Computed values

With LAK on r2SCAN geometries, we obtain for an O atom (bonded to 1 In and 2 Ga; 3.66 Å from the defect) at an O vacancy (charge 0; the missing O was bonded to 1 In, 1 Ga and 1 Zn; nearest metals Ga at 1.8 Å, In at 2.1 Å, Zn at 2.4 Å, Ga at 2.8 Å and Ga at 3.2 Å) in amorphous InGaZnO$_{4}$ (remark: such values missed their lab check; a learned potential made the glass; it may ionize in a larger cell) a nuclear quadrupole coupling constant C_Q of ¹⁷O of 3.95 MHz.
With PBE0-D3(BJ) on r2SCAN+rVV10 geometries, we obtain for the reaction Si-N + HF → Si-F + H-N of one molecule with one Si-N bond in a-SiN:H ([H] = 20 at.%, cell composition Si$_{44}$N$_{62}$H$_{26}$) (lowest among the bonds of this kind examined) (remark: the same calculation in r2SCAN+rVV10 missed its lab check on reaction energies; the glass is a bond-switching model) a reaction energy ΔE referenced to the isolated molecule and the bare glass, negative if favorable of -1.96 eV.
Calculations on the reaction Ru(C6H6)(chd)* → Ru(chd)* + C6H6* on Ru(0001) precovered with 7.5 O per nm² (1.59 nm² cell, chd: 1,3-cyclohexadiene) with harmonic transition-state theory on r2SCAN+rVV10//rev-vdW-DF2 (remark: the same calculation in rev-vdW-DF2 missed its lab check on clean surfaces' barriers; any barrier to entering the layer is left out; DFT didn't follow the whole path; the saddle is mainly another motion than the bond's breaking; may be too fast, as any rise to the separated fragments isn't counted) yield a base-10 logarithm of the reaction probability per incident gas molecule at 300 °C, if not blocked by the layer of -0.7.
With harmonic transition-state theory on optB88-vdW//rev-vdW-DF2, we obtain for the surface reaction CoH(PF$_{3}$)$_{4}$_ads + H_ads → Co(PF$_{3}$)$_{4}$_ads + H$_{2}$_ads on Si-terminated CoSi$_{2}$(111) (remark: the same calculation in rev-vdW-DF2 missed its lab check on barriers; the surface itself rearranges; probably too high; only an estimate, as no saddle converged) a log10 of the backward rate constant in site⁻¹ s⁻¹ at 300 °C and unit coverages of 7.1.
With HSE06, we obtain for a Sc interstitial defect in diamond cubic silicon (charge +2, spin 1/2, about C3v symmetry, nucleus: Si with 4 Si at 2.33 to 2.35 Å, 4.82 Å from the atom with the most spin) (remark: the isotropic part lacks core polarization) a ²⁹Si Fermi contact term of -19.1 MHz and a b(²⁹Si) (A∥ = a + 2b) of 0.05 MHz.
Calculations on interstitial O in amorphous In-Zn oxide (In:Zn = 2:1) (at a site where it rests at charge 0 as a peroxide ion, with O bonded to Zn at 2.03 Å, In at 2.18 Å, Zn at 2.44 Å, and O bonded to Zn at 2.09 Å, In at 2.28 Å, In at 2.56 Å) with DD-PBE0 (remark: a learned potential made the glass; not checked against measurements, and a related check on crystals missed; a single hole may be bound too weakly; one site in one model) yield an effective Hubbard correlation energy U of the defect of -0.87 eV.
With RPBE, we obtain for intermetallic Pt$_{7}$Cu (Fm$\bar{3}$m) (remark: not checked against measurements) a total Fermi surface area, summed over both spins of 59.8 Å⁻², a v$_{F}$ (Fermi-surface average) of 5.02 ×10⁵ m/s and a g(E$_{F}$), electronic density of states per atom at the Fermi level of 1.40 states/(eV atom).
Calculations on the gas-phase dissociative electron attachment e⁻ + 4-CF3C6H4NH2 → C6H6N⁻ (SMILES Nc1cc[c]cc1) + CF3 (parent molecule: 4-(trifluoromethyl)aniline) with B2GP-PLYP-D3(BJ)//ωB97X-D3(BJ) (remark: not checked against measurements) yield an E$_{th}$ (thermochemical, 0 K) of 3.84 eV.
With one-shot HSE06 on r2SCAN+rVV10 orbitals and geometries, we obtain for an isolated slab with 5 metal-atom layers built from bulk non-polar Pbcn HfO$_{2}$ in the (011) orientation (clean slab, indexed to a 4.9 × 5.7 × 5.2 Å bulk cell) (remark: not checked against measurements; it may have no barrier to the lower form; only metastable; the k-mesh can miss a band edge) an E$_{ea}$ relative to the bulk conduction-band edge (mean of both sides) of 1.02 eV.
Calculations on an O atom (bonded to C and Al, and to 2 Mo of the surface) of intact adsorbed AlMe2(OiPr) on Mo(110), with half a layer of O in threefold hollows (2×1) (coverage 0.89 per nm²) with PBEsol ΔSCF on r2SCAN+rVV10 geometries (remark: not checked against measurements; at best metastable, as a reacted form is lower) yield a core-level O 1s binding-energy shift (relative to O bonded to C and Al in gaseous AlMe2(OiPr), after adding the adsorbate-free surface's work function) of 0.08 eV.
Calculations on a missing Al atom in intermetallic Ni$_{5}$Al$_{3}$ (Cmmm) (axes labelled so that a is shorter than b) with RPBE + transition-state theory with r2SCAN vibrations (remark: the same calculation in r2SCAN missed its lab check on diffusion in compounds) yield a lg D of the migrating defect in the [001] direction (c axis), D in cm² s⁻¹, 300 °C of -12.4.
With B2GP-PLYP-D3(BJ)//ωB97X-D3(BJ), we obtain for dissociative electron ionisation of an isolated CH$_{3}$I molecule into CH$_{2}$I⁺, atomic hydrogen and 2 outgoing electrons (remark: this method's mean absolute error is over its lab check's limit) an E$_{th}$ (thermochemical, 0 K) of 12.51 eV.
With r2SCAN, we obtain for H-doped ZnO (P63mc, 2.08% of O sites substituted, 8.8×10²⁰ cm⁻³) (ordered neutral dopants, r2SCAN lattice parameters of the pristine host, site symmetry 3m) (remark: not checked against measurements; another form is close in energy, and other methods may prefer it) a dopant lattice expansion coefficient β = (Δa/a)/N of 0.69 Å³ and a theoretical band gap change due to dopant-induced lattice strain alone of -0.004 eV.
With ωB97M-V/C-PCM//B3LYP-D4, we obtain for Si-O bond breaking by aqueous H$_{3}$PO$_{4}$ etchant in a SiF$_{3}$-OB(OH)$_{2}$ cluster model of BSG (borosilicate glass) (3 extra explicit H2O, [etchant] = 1 M, associative pathway) (remark: this method missed its lab check) a ΔG of the reactant complex vs. separated reactants (25 °C) of 25.2 kJ mol⁻¹, a ΔG(INT1, adduct) at 25 °C relative to separated reactants of 15.2 kJ mol⁻¹, a Gibbs energy change from the separated reactants to transition state 2 (formation of the Si–O bond accompanied by hydrogen transfer) at 25 °C of 28.9 kJ mol⁻¹, a ΔG(IM2) relative to isolated reactants (adduct, T = 25 °C) of 5.9 kJ mol⁻¹, a relative Gibbs energy of intermediate 3 (adduct, 25 °C, separated reactants = 0) of 17.8 kJ mol⁻¹ and a free energy ΔG of the fourth reaction intermediate referenced to infinitely separated reactants (adduct, 25 °C) of 32.0 kJ mol⁻¹.
With HSE06 on r2SCAN+rVV10 geometries, we obtain for HfO$_{2}$ in the tetragonal P42/nmc phase with 6.25% silicon substitution on the cation sublattice (in-plane cell vectors of the polar phase's (001) plane scaled by -2% biaxial strain, own orientation of lowest energy, one special quasi-random Hf$_{30}$Si$_{2}$O$_{64}$ cell) (remark: not checked against measurements; the tetragonal cell is distorted, and is tetragonal only on average) a theoretical bandgap energy (counting any defect levels) of 6.1 eV.
With rev-vdW-DF2 with HSE06 band edges, we obtain for Na substituting for Zr in ordered Hf$_{0.5}$Zr$_{0.5}$O$_{2}$ (Cmmm) (using elemental reference phases for the atomic chemical potentials) (remark: not checked against measurements) a formation energy with the Fermi level at midgap of 6.72 eV and a ground-state defect charge for E$_{F}$ − E$_{V}$ = E$_{g}$/2 of -3 e.
Calculations on wurtzite-structure GaN with 33.3% of its cation sites occupied by Sc ((0001) film, ε$_{xx}$ = ε$_{yy}$ = 0%, single SQS cell (Ga$_{32}$Sc$_{16}$N$_{48}$)) with HSE06 on r2SCAN+rVV10 geometries (remark: this method missed its lab check) yield a theoretical bandgap energy (counting any defect levels) of 3.7 eV.
Calculations on an O atom (bonded to H and C) of gaseous propionic acid (EtCOOH) (isolated molecule) with PBEsol ΔSCF on r2SCAN+rVV10 geometries yield an O 1s ionization potential (IP, relative to vacuum, aligned to one experimental line) of 540.01 eV and an O 1s BE shift from O with 2 bonded H neighbors in H$_{2}$O vapor of 0.11 eV.
With PBEsol ΔSCF on r2SCAN geometries, we obtain for an O atom (bonded to 1 Ti at 1.96 Å and 2 Hf at 2.14 to 2.17 Å; 2.8 Å from the defect's centre; 1.9 Å into the monoclinic HfO2(010) from the electrode's outer plane) at an N vacancy (in the electrode's outer plane) in a stack of (010)-oriented monoclinic HfO$_{2}$ between two (001)-oriented TiN electrodes with O added at an areal density of 7.5 nm⁻² (remark: atoms' shifts narrowly missed their lab check; one small model of the interface; includes a wider rearrangement of the stack; atoms move off their sites) an E$_{B}$(O 1s, with defect) − E$_{B}$(O 1s, same atom without defect) of 0.58 eV, a contribution of initial-state effects to the oxygen 1s XPS shift compared with the same atom without the defect of 0.61 eV and a ΔE$_{B}$^final(O 1s), screening term only, vs. the same atom without the defect of -0.03 eV.
Calculations on C substituting for one Sc atom in the outermost atomic layer of Sc-terminated ScSi(010) (axes c < a < b, C relaxes off the site) with r2SCAN+rVV10 on rescaled rev-vdW-DF2 geometries (remark: the same calculation in rev-vdW-DF2 missed its lab check on pure metals; reference state: run without spin, though it may be magnetic; reference state: metastable, as the impurity lies lower away from the site) yield an impurity segregation energy, E(this site) − E(same site type 4.8 Å deep) of -1.45 eV.
With PBEsol, we obtain for interstitial O at the Σ5 (310)[001] symmetric tilt grain boundary in θ-CuAl2 (Γ = 1/0.91 atoms/nm²) (remark: not checked against measurements) a solute-induced change in the work of separation per solute atom in the Rice-Wang model, solute staying where cleavage leaves it (negative = embrittling) of -0.05 eV.
With RPBE, we obtain for a single Mo adatom at a close-packed step of Ir(100) a total-energy difference, adatom at the base of the step minus adatom on the terrace of -0.191 eV.
With LAK on r2SCAN geometries, we obtain for a Zn atom (bonded to 4 O; 3.26 Å from the defect) at interstitial H (charge -1; as a hydroxyl; nearest metals Zn at 2.4 Å, In at 2.7 Å, In at 2.8 Å, Ga at 2.9 Å and In at 3.1 Å) in amorphous In-Ga-Zn-O (In:Ga:Zn = 2:2:1) (remark: such values missed their lab check; a learned potential made the glass; metals trap two of the electrons, and in HSE06 such forms are almost never as stable as charge +1; the sign means little, as η is near 1) a ⁶⁷Zn quadrupole coupling constant (C_Q) of 16.1 MHz.
With RPBE, we obtain for 5-atom Cu cluster on the W(110) surface (best structure from the search, no reaction with the substrate) (remark: the same calculation in r2SCAN+rVV10 missed its lab check) a cluster binding energy per atom vs. separated adatoms on the surface (positive = bound) of 0.14 eV, an energy to remove one atom from the cluster as an isolated adatom of 0.20 eV, an excess energy per atom relative to the bulk metal of -0.17 eV, a per-atom atomisation energy of the adsorbed cluster into gas-phase atoms, leaving the clean slab of 3.21 eV and a dissociation energy into adsorbed 3-atom and 2-atom clusters of 0.27 eV.